Simulation summary

| Formula | Case | Functional | Remark | Result |
|---|---|---|---|---|
| elementary step N₂H₄* + O* → NH₂NH* + OH* on Mo(110) | - | optB88-vdW//rev-vdW-DF2 | not checked against measurements | reaction energy with each species adsorbed separately -0.13 eV |
| elementary step cyclo[C(CHCH)CH(O)CHCHCHCH]* + O* -> cyclo[C(CHC)CH(O)CHCHCHCH]* + OH* on the Ru(10-15) surface | - | optB88-vdW//rev-vdW-DF2 | not checked against measurements | reaction energy with each species adsorbed separately -0.44 eV |
| amorphous SiO2 with 4.1 F per nm² | reaction F* + SiMe3(NMe2) → NMe2* + SiMe3F (SiMe3(NMe2) = (dimethylamino)trimethylsilane), 1.45 nm² cell | ωB97M-V//r²SCAN+rVV10 | not checked against measurements; one patch of a glass that a learned potential made; the slab has a lower form | energy change of reaction from isolated reactants to adsorbed products -1.08 eV; reaction energy including product desorption, relative to the separated reactants -0.59 eV; gaseous product desorption energy 0.49 eV |
| a-Al₂O₃ with a surface OH coverage of 7.2 per nm² | reaction [C6H5N]H* + Ru(EtCp)2 → [C6H5N]Ru(EtCp)* + EtCpH (Ru(EtCp)2 = bis(ethylcyclopentadienyl)ruthenium) at a full inhibitor layer of aniline (bound by aniline + OH* → C6H6N* + H2O; 4.5 per nm²), less one molecule per cell,, 1.11 nm² supercell | ωB97M-V//r²SCAN+rVV10 | not checked against measurements; one patch of a glass that a learned potential made; the slab has a lower form | energy change of reaction from isolated reactants to adsorbed products 2.27 eV; reaction energy including product desorption, relative to the separated reactants 2.51 eV |